{"formula": "BaNd₂Mn₂O₇", "sg": "I4/mmm, tetragonal", "case": "double counting: following, bands: pbesol, kelvin: 600", "xc": "PBEsol+DMFT at 600 K, paramagnetic", "remark": "4f levels left out; 4f moments left out", "paramagnet's gap by DMFT [eV]": 0.0, "paramagnet's largest lasting local moment along one axis by DMFT [μB]": 3.86, "largest instantaneous local moment along one axis by DMFT [μB]": 3.989}
{"formula": "Ba₃Ni₇C₂", "sg": "R3̄m, rhombohedral", "xc": "PBEsol+DMFT at 600 K with a fixed double counting, paramagnetic", "paramagnet's gap by DMFT [eV]": 0.0, "mass enhancement by DMFT": 1.21, "electronic heat capacity coefficient γ by DMFT, per formula unit [mJ/(mol K²)]": 8.7, "largest instantaneous local moment along one axis by DMFT [μB]": 0.98, "paramagnet's largest lasting local moment along one axis by DMFT [μB]": 0.05}
{"formula": "Ti₂NbAl", "sg": "Cmcm, orthorhombic", "xc": "PBEsol+DMFT at 600 K with a fixed double counting, paramagnetic", "paramagnet's gap by DMFT [eV]": 0.0, "mass enhancement by DMFT": 1.15, "electronic heat capacity coefficient γ by DMFT, per formula unit [mJ/(mol K²)]": 8.1, "largest instantaneous local moment along one axis by DMFT [μB]": 1.75, "paramagnet's largest lasting local moment along one axis by DMFT [μB]": 0.12}
{"formula": "Ti4TaB6", "sg": "Amm2", "case": "double counting: fixed, bands: r2scan, kelvin: 600", "xc": "r2SCAN+DMFT at 600 K with a fixed double counting, paramagnetic", "paramagnet's gap by DMFT [eV]": 0.0, "mass enhancement by DMFT": 1.11, "electronic heat capacity coefficient γ by DMFT, per formula unit [mJ/(mol K²)]": 9.4, "paramagnet's largest lasting local moment along one axis by DMFT [μB]": 0.08, "largest instantaneous local moment along one axis by DMFT [μB]": 1.56}
{"formula": "Ti5Si4", "sg": "Pnma", "xc": "PBEsol+DMFT at 600 K with a fixed double counting, paramagnetic", "paramagnet's gap by DMFT [eV]": 0.0, "mass enhancement by DMFT": 1.18, "electronic heat capacity coefficient γ by DMFT, per formula unit [mJ/(mol K²)]": 14.3, "instantaneous local moment by DMFT [μB]": 1.651, "lasting local moment by DMFT [μB]": 0.13}
{"formula": "Ta₂Be", "sg": "I4/mcm, tetragonal", "xc": "r2SCAN+DMFT at 600 K with a fixed double counting, paramagnetic", "paramagnet's gap by DMFT [eV]": 0.0, "mass enhancement by DMFT": 1.06, "instantaneous local moment by DMFT [μB]": 1.695}
{"formula": "VCoSi", "sg": "Pnma, orthorhombic", "xc": "PBEsol+DMFT at 600 K with a fixed double counting, paramagnetic", "paramagnet's gap by DMFT [eV]": 0.0, "mass enhancement by DMFT": 1.39, "electronic heat capacity coefficient γ by DMFT, per formula unit [mJ/(mol K²)]": 3.8, "instantaneous local moment by DMFT [μB]": 1.915, "lasting local moment by DMFT [μB]": 0.28}
{"formula": "Sr₂NiRh₂", "sg": "Cmce, orthorhombic", "xc": "PBEsol+DMFT at 600 K with a fixed double counting, paramagnetic", "paramagnet's gap by DMFT [eV]": 0.0, "mass enhancement by DMFT": 1.58, "electronic heat capacity coefficient γ by DMFT, per formula unit [mJ/(mol K²)]": 27.1, "largest instantaneous local moment along one axis by DMFT [μB]": 1.09, "paramagnet's largest lasting local moment along one axis by DMFT [μB]": 0.30}